Simulation summary

Q: What does HSE06+D3(BJ) give for C18H16S2 (P21/c)?
A: The mean electron effective mass is 2.66 electron masses.